HfTi$_{2}$CN$_{2}$ in P3m1 ((0001) plane strained biaxially by -1.2%) was studied in DFT-PBE, where its density of states within about 0.2 eV of the Fermi energy equals 0.350 states/eV per atom.
Within HSE06@PBE, MoSeTe in P-6m2 (-4.5% biaxial strain in the (0001) plane) is found to have a theoretical E$_{g}$^dir of 1.213 eV.
Within DFT-PBE, Nb$_{4}$AsP$_{3}$ in Cc (ordered, space group Cc, 50% unlike pairs) is found to have a total energy with respect to the C2-ordered phase of -1.281 meV atom⁻¹.
Within PET-OMat-S (machine-learned potential), Ni$_{3}$PdCo$_{2}$Fe$_{2}$ in Pmm2 is found to have a bulk modulus B$_{0}$ of 108 GPa.
Within HSE03, SiGe$_{11}$ in P3m1 (remark: doubtful: the step to a band edge, which was taken from another method's bands, may not hold here) is found to have a theoretical E$_{g}$^dir of 0.336 eV.
Within DFT-r2SCAN, Mo$_{5}$Ti in P4/mmm (remark: doubtful: the k-mesh, or the interpolation on it, may be too coarse) is found to have a density of states within about 0.2 eV of the Fermi energy of 0.483 states/eV per atom.
ScSb in Fm-3m (on the lattice of ScAs) was studied in DFT (LDA), where its density of states within about 0.2 eV of the Fermi energy equals 0.180 states/eV per atom and its mean Fermi velocity ⟨v$_{F}$⟩ equals 7.789 10⁵ m/s.
Within DFT-PBE, SnCd$_{2}$GeO$_{6}$ in R3 is found to have a theoretical energy band gap of 1.07 eV.
Within LAK, a sheet of lead monoselenide (biaxial strain ε$_{∥}$ = +2.4%) is found to have a CBM depth below vacuum of 2.85 eV.
Within GFN1-xTB (tight binding), ZrWS$_{4}$ in P-6m2 (remark: doubtful: it relaxed to a cell whose proportions differ from the given one's by over 8%) is found to have a bulk modulus B$_{0}$ of 58 GPa.
Within MACE-MPA-0 (machine-learned potential), ZnBa$_{3}$P$_{2}$O in P4/mmm is found to have a volume of 31.1 A^3/atom.
SnSi2 in C2/m (+2% uniaxial strain along [001]) was studied in DFT-PBEsol, where its a equals 17.65 Å, its b lattice parameter equals 3.974 Å, its cell parameter along the c axis equals 8.473 Å, its mass per unit volume equals 4.019 g cm⁻³, its mean NN distance equals 2.448 Å and its shortest bond length from Sn to its first coordination sphere equals 2.579 Å.